Computed values

When an O atom (bonded to 2 In and 1 Ga at 1.84 to 2.13 Å) in amorphous indium-gallium oxide (1:1 In:Ga) (defect-free, quenched sample 8) is calculated with r²SCAN (remark: such values missed their lab check; a learned potential made the glass), the quadrupole coupling C_Q of ¹⁷O is 5.53 MHz and the field-gradient asymmetry η is 0.42.
When an O atom (bonded to 3 In and 1 Zn at 1.97 to 2.27 Å) in amorphous In-Zn oxide (In:Zn = 2:1) (defect-free, quenched sample 4) is calculated with r²SCAN (remark: such values missed their lab check; a learned potential made the glass), the quadrupole coupling C_Q of ¹⁷O is -2.15 MHz and the field-gradient asymmetry η is 0.64.
We ran r²SCAN on an O atom (bonded to 2 In and 2 Zn; 2.64 Å from the defect) at an O vacancy (charge +2; the missing O was bonded to 2 In, 1 Ga and 1 Zn; nearest metals In at 2.1 Å, Zn at 2.3 Å, Ga at 2.5 Å, In at 2.7 Å and In at 3.4 Å) in amorphous In-Ga-Zn oxide (In:Ga:Zn = 4:2:3) (remark: such values missed their lab check; a learned potential made the glass) and found that its quadrupole coupling C_Q of ¹⁷O is 3.24 MHz and its field-gradient asymmetry η is 0.15.
We ran HSE06 on r2SCAN geometries on an O atom (bonded to 3 In and 1 Ga; to 2 In and 1 Ga without the defect; 1.52 Å from the defect) at an O vacancy (charge +2; the missing O was bonded to 3 In and 1 Ga; nearest metals Ga at 1.8 Å, In at 2.1 Å, In at 2.1 Å, In at 2.6 Å and Ga at 3.8 Å) in amorphous In-Ga oxide (In:Ga = 2:1) (remark: such values missed their lab check; a learned potential made the glass; includes a lasting rearrangement of the glass) and found that its quadrupole coupling C_Q of ¹⁷O is -2.50 MHz.
When an O atom (bonded to 1 Ga and 2 Zn; 3.46 Å from the defect) at an O vacancy (charge 0; the missing O was bonded to 1 Ga and 3 Zn; nearest metals Zn at 1.4 Å, Zn at 1.8 Å, Zn at 2.1 Å, Ga at 2.2 Å and Ga at 3.5 Å) in amorphous gallium-zinc oxide (1:1 Ga:Zn) is calculated with HSE06 on r2SCAN geometries (remark: such values missed their lab check; a learned potential made the glass), the quadrupole coupling C_Q of ¹⁷O is 4.51 MHz.
When an O atom (bonded to 3 Ga; 3.62 Å from the defect) at an O vacancy (charge +2; the missing O was bonded to 3 Ga; nearest metals Ga at 1.4 Å, Ga at 2.0 Å, Ga at 2.3 Å, Ga at 2.7 Å and Ga at 3.3 Å) in Ga₂O₃ with an amorphous structure is calculated with LAK on r2SCAN geometries (remark: such values missed their lab check; a learned potential made the glass), the quadrupole coupling C_Q of ¹⁷O is 4.24 MHz.
When an O atom (bonded to 1 Ga and 3 Zn; 2.79 Å from the defect) at an O vacancy holding two H (charge +2; as one H on metal and a hydroxyl; the missing O was bonded to 4 Zn; nearest metals Zn at 1.9 Å, Zn at 1.9 Å, Zn at 2.3 Å, Zn at 2.9 Å and Zn at 3.1 Å) in amorphous Ga-Zn oxide (Ga:Zn = 1:5) is calculated with LAK on r2SCAN geometries (remark: such values missed their lab check; a learned potential made the glass), the quadrupole coupling C_Q of ¹⁷O is 4.27 MHz.
When an O atom (bonded to 2 In and 1 Zn; 2.22 Å from the defect) at interstitial H (charge -1; as a hydroxyl; nearest metals In at 2.5 Å, Zn at 2.7 Å, Zn at 2.7 Å, In at 3.6 Å and Ga at 3.6 Å) in low-density amorphous structure of InGaZnO₄ at 4.75 grams per cubic centimetre is calculated with HSE06 on r2SCAN geometries (remark: such values missed their lab check; a learned potential made the glass; metals trap two of the electrons, and in HSE06 such forms are almost never as stable as charge +1), the quadrupole coupling C_Q of ¹⁷O is 5.32 MHz.
When an O atom (bonded to 3 Ga; 3.01 Å from the defect) at an O vacancy (charge 0; the missing O was bonded to 2 Ga and 1 Zn; nearest metals Ga at 1.6 Å, Ga at 1.6 Å, Zn at 2.3 Å, Ga at 2.9 Å and Ga at 3.2 Å) in amorphous gallium-zinc oxide (5:1 Ga:Zn) is calculated with HSE06 on r2SCAN geometries (remark: such values missed their lab check; a learned potential made the glass), the quadrupole coupling C_Q of ¹⁷O is 5.59 MHz.
We ran HSE06 on r2SCAN geometries on an O atom (bonded to 1 In, 1 Ga and 2 Zn; 3.26 Å from the defect) at an O vacancy (charge 0; the missing O was bonded to 2 Ga and 2 Zn; nearest metals Zn at 1.5 Å, Ga at 1.5 Å, Zn at 2.3 Å, Ga at 2.3 Å and Ga at 3.5 Å) in amorphous In-Ga-Zn oxide (In:Ga:Zn = 1:3:2) (remark: such values missed their lab check; a learned potential made the glass) and found that its quadrupole coupling C_Q of ¹⁷O is -2.68 MHz.
We ran HSE06 on r2SCAN geometries on an O atom (bonded to 4 Zn; 3.49 Å from the defect) at an O vacancy (charge +2; the missing O was bonded to 1 In and 2 Zn; nearest metals Zn at 2.0 Å, In at 2.1 Å, Zn at 2.4 Å, Zn at 3.4 Å and Zn at 3.4 Å) in amorphous indium-zinc oxide (1:1 In:Zn) (remark: such values missed their lab check; a learned potential made the glass; includes a lasting rearrangement of the glass) and found that its quadrupole coupling C_Q of ¹⁷O is -1.85 MHz.
When an O atom (bonded to 2 In and 1 Zn at 1.92 to 2.09 Å) in amorphous In-Ga-Zn oxide (In:Ga:Zn = 2:1:3) (defect-free, quenched sample 3) is calculated with r²SCAN (remark: such values missed their lab check; a learned potential made the glass), the quadrupole coupling C_Q of ¹⁷O is 4.95 MHz and the field-gradient asymmetry η is 0.75.